r2SCAN with semicore states gives a Zn atom (bonded to 4 O at 1.91 to 2.03 Å) in a-InGaZnO4 at a low density of 5.53 g/cm³ (defect-free, quenched sample 3) (remark: such values missed their lab check; a learned potential made the glass) a C_Q(⁶⁷Zn) of -24.1 MHz.